First-principles data

Calculations on a lithium substitutional on copper in SrCuGe (space group P4/nmm, no. 129) (1 out of 8) with PBEsol yield a density of states within about 0.4 eV of the Fermi level of 0.510 states/eV per atom.